Calculated properties

crystal, space group, system, theory, remark, result
"alpha-cristobalite SiO2 (101) surface, single silanol coverage 4.9 /nm²", -, "reaction O-H* + AlMe3 → O-AlMe2* + CH4 (first ligand exchange), surface supercell of 1.63 nm²", ωB97M-V//r2SCAN+rVV10 with a CCSD(T) cluster correction, not checked against measurements, "adsorption energy before reaction (negative if bound) -1.07 eV; reaction energy (from the separated reactants to the separated products) -2.50 eV; reaction energy (from the separated reactants to the adsorbed products, before desorption) -2.66 eV; desorption energy of the gaseous product 0.17 eV"
bare Mo(110), -, "ordered monolayer of the carboxylic acid C13H10O2 (R-COOH → RCOO* + ½ H2, R = biphenyl-4-yl)", r2SCAN+rVV10 on rev-vdW-DF2 geometries, "not checked against measurements; a small difference, which magnifies errors; at one density or more, a carboxylate has bent over, and binds through its carbon too", "reaction energy per added molecule (on going from 3.58 to 4.09 per nm², negative if favourable) -2.9 eV; reaction energy per added molecule (on going from 4.09 to 4.77 per nm², negative if favourable) -2.3 eV"
reaction Al(CH3CH(CH2)CH3)(dmap)* → Al(dmap)* + CH3CH(CH2)CH3* on Al/Ni-terminated NiAl(110), -, dmap: 1-dimethylamino-2-propoxide, optB88-vdW//rev-vdW-DF2, the same calculation in rev-vdW-DF2 missed its lab check, activation barrier from the adsorbed reactant 1.11 eV
Ag adatom on free-standing 1H-MoS2 monolayer with a Mo monovacancy, -, relaxed adsorption geometry, r2SCAN+rVV10, -, Bader charge of Ag 0.44 e; Hirshfeld moment of Ag 0.07 μB; net spin moment 1 μB; shortest Ag-S distance 2.46 Å; shortest Ag-Mo distance 3.08 Å
the reaction Ti(CH3)* + H* → Ti* + CH4* on Si-terminated TiSi(210) (axes b < c < a), -, -, rev-vdW-DF2, "this method missed its lab check; the saddle is only one stage's, and another may be higher; DFT didn't follow the whole path", activation barrier from the separately adsorbed reactants 0.53 eV
V_O in low-density a-InGaZnO4 (5.24 g/cm³), -, "number of atoms: 168, sample index: 1", r2SCAN meta-GGA, a learned potential made the glass; not checked against measurements; the RPA puts such levels lower in energy, "transition level below conduction band (+2/0, between each charge's most stable site) -0.09 eV"
one V atom on free-standing graphene with a 21.8° tilt boundary of pentagons and heptagons, -, -, rev-vdW-DF2 on r2SCAN+rVV10 geometries, not checked against measurements; assumes that the spin changes freely, barrier to pass through the sheet from where it lands 3.95 eV
gaseous LaF, -, name: lanthanum monofluoride, PBE0-D3(BJ)//ωB97X-D3(BJ), -, electronic energy of the triplet relative to the singlet 0.03 eV
clean Si(100)-p(2×2) with buckled dimers, -, "band of the twist of CH2 bonded to C and N (mixed with the wag of CH2 bonded to C and N; 4 modes per cell) at the reacting site after the step Hf(NEtMe)4 → Hf(NEtMe)3* + NEtMe*, simulation cell of 1.2 nm²", rev-vdW-DF2, not checked against measurements; the product may have lower forms, "infrared intensity (per cell, field normal to the surface) 1.8 km/mol"
the gas-phase dissociative electron attachment e⁻ + WF(NH2) → W(NH2)⁻ + F, -, -, CCSD(T)//ωB97X-D3(BJ), not checked against measurements; a ground state's spin is unsure, thermochemical threshold energy at 0 K 5.39 eV
bixbyite scandium(III) oxide, -, "Sc-site Sb (SbSc), lattice site of multiplicity 8 and Wyckoff letter a, bonded to 6 O, bond lengths averaging 2.12 Å", HSE06 hybrid DFT, the host's gap may be too narrow, transition level above valence band (+2/0) 3.49 eV; transition level below conduction band (+2/0) 2.23 eV
InP (F-43m) with C on 3.7% of the P sites (7.3×10²⁰ cm⁻³), -, "periodic array of neutral dopants, at the undoped r2SCAN+rVV10 lattice, no spin-orbit coupling", LAK on r2SCAN geometries, not checked against measurements, Fermi level below the valence band edge (undoped host with as many holes in rigid bands) 0.185 eV; density of states at the Fermi level (undoped host with as many holes in rigid bands) 6e+21 per eV per cm³
magnesium monoxide (MgO), -, "Mg-site Mn (MnMg), most favourable atomic arrangement for each defect charge", HSE06 hybrid DFT, not checked against measurements, "relaxation volume (charge +2, Fermi level at the valence band top) 0.4 Å³; relaxation volume (charge +2, Fermi level at the conduction band bottom) 21.0 Å³"
"fluorinated monoclinic HfO2(-111), with 18.3 F per nm²", -, "ligand transfer F* + AlCl(CH3)2 → CH3* + AlFCl(CH3), which hands CH3 to a top Hf atom (originally bonded to 5 F and 3 O; already with 2 CH3 in place of as many F), 1.31 nm² cell", ωB97M-V//r2SCAN+rVV10, "r2SCAN+rVV10 missed its lab check on barriers; a higher saddle may lie on the way; a surface atom is also pulled from its site; the barrier may be largely the molecule's release from another site; the starting surface has a lower form; the surface is metastable, as it has a lower form", "activation barrier (from the adsorbed state) 1.53 eV; transition-state energy (relative to the separated reactants) 0.04 eV; reverse barrier (from the adsorbed products) 1.11 eV; overall barrier (largest rise from any state to a later one, desorption included) 2.65 eV"
O_i in a-In-Ga-O (In:Ga = 2:1), -, "site of a peroxide dumbbell at defect charge 0, one O lying 1.98 Å from Ga and 2.26 Å from In, its partner 2.22 and 2.24 Å from two In atoms", HSE06 (relaxed in HSE06), "a learned potential made the glass; not checked against measurements, and a related check on crystals missed; the RPA puts such levels lower in energy; one site in one model", transition level below conduction band (0/-2) 0.78 eV
gas-phase dissociative electron attachment e⁻ + B(CH2SiMe3)Cl2 → BCl2 + CH2SiMe3⁻, -, -, PBE0-D3(BJ)//ωB97X-D3(BJ), not checked against measurements, thermochemical threshold energy at 0 K 3.82 eV
clean Ru(0001), -, "C atom (in C2H6Si; bonded to 3 H and Si) of the adsorbed product of the step SiMe3* → SiMe2* + Me* (earlier: SiMe3(NMe2) dissociates at its bond to NMe2), adsorbed at an areal density of 0.99/nm²", RPBE ΔSCF on r2SCAN+rVV10 geometries, not checked against measurements; the product may have lower forms, "core-level C 1s binding-energy shift (relative to C bonded to 3 H and Si in gaseous SiMe3(NMe2), after adding the adsorbate-free surface's work function) -0.87 eV"
regular Ga-O bond near the interface of Al2O3 on GaN(0001), -, "0.1 Å into the amorphous Al2O3 from interface 1, the Ga face, (0001), of GaN against Al2O3, total charge 0, reaction: Ga-O + H2 → Ga-H + H-O", HSE06 hybrid DFT, one path at one site in one model; not checked against measurements, forward barrier 0.83 eV; reverse barrier 0.35 eV; reaction energy (final less initial state) 0.48 eV
sellaite (magnesium difluoride), -, "Mg-site Mo (MoMg), using elemental reference phases for the atomic chemical potentials", HSE06 hybrid DFT, a hybrid suits this metal reservoir poorly; not checked against measurements, formation energy with Fermi level at valence band top (charge -2) 25.69 eV
interstitial H in amorphous In-Ga-Zn oxide (In:Ga:Zn = 1:1:4), -, 156-atom sample no. 1, HSE06 (relaxed in HSE06) + transition-state theory with r2SCAN prefactors, "a learned potential made the glass; the activation energy is too high, to judge by measurements", "log10 of the defect's diffusivity in cm²/s (charge +1, at 100 °C) -15.9; log10 of the defect's diffusivity in cm²/s (charge +1, at 200 °C) -12.8; log10 of the defect's diffusivity in cm²/s (charge +1, at 300 °C) -10.8; log10 of the defect's diffusivity in cm²/s (charge +1, at 400 °C) -9.4"
2H-tungsten(IV) sulfide, -, S-site B (BS), DD-RSH-CAM, not converged with the cell's size, transition level above valence band (0/-1) 0.22 eV; transition level below conduction band (0/-1) 1.40 eV
Ru2 Si1, Pnma, exactly stoichiometric, r2SCAN + transition-state theory with r2SCAN vibrations, this method missed its lab check on diffusion in compounds; a lower path may exist, Arrhenius activation energy at 300 °C of the net-transport (not tracer) diffusivity of Si (along c) 3.76 eV; log10 of the net-transport (not tracer) diffusivity of Si in cm²/s at 100 °C (along c) -50.9; log10 of the net-transport (not tracer) diffusivity of Si in cm²/s at 300 °C (along c) -33.2; log10 of the net-transport (not tracer) diffusivity of Si in cm²/s at 400 °C (along c) -28.3; prefactor of the net-transport (not tracer) diffusivity of Si (along c) 0.7 cm²/s; activation volume of the net-transport (not tracer) diffusivity of Si (along c) 0.90 atomic volumes
the gas-phase ligand exchange MoO2Cl2 + BH3 → MoH(O)2Cl + BH2Cl, -, -, ωB97M-V//ωB97X-D3(BJ), not checked against measurements, reaction enthalpy at 298 K 21.5 kJ/mol; Gibbs energy of reaction at 100 °C and 1 bar 13.0 kJ/mol; Gibbs energy of reaction at 200 °C and 1 bar 10.7 kJ/mol; Gibbs energy of reaction at 300 °C and 1 bar 8.6 kJ/mol; Gibbs energy of reaction at 400 °C and 1 bar 6.4 kJ/mol
4H-SiC, P63mc, "Os on Si's site, on the quasi-cubic site of Si, net spin 2 μB at charge +2 and 1 μB at charge +1", HISS, such values missed their lab check, vertical emission energy if radiative (electron capture at charge +2) 2.95 eV; vertical photoionization energy (electron release from charge +1) 3.51 eV; vertical emission energy if radiative (hole capture at charge +1) 0.17 eV; vertical photoionization energy (hole release from charge +2) 0.74 eV